Calculated properties

| formula | space group | theory | cell parameter a [Å] | b-axis length [Å] | unit cell dimension c [Å] | ρ_calc [g/cm³] | mean nearest-neighbour distance [Å] | ⟨d_NN⟩ for S [Å] |
|---|---|---|---|---|---|---|---|---|
| cesium hydrosulfide | P21/m | r²SCAN | 4.888 | 5.387 | 7.266 | 2.949 | 1.971 | 1.345 |